Calculated properties

crystal & symmetry & functional & remark & energy of mixing from GeO2 and ZrO2 in the Pbcn structure [meV/atom] \\
\hline
Zr$_{3}$GeO$_{8}$ & No. 215 & DFT (LDA) & doubtful: it includes the strain energy of another functional's geometry & -105.2 \\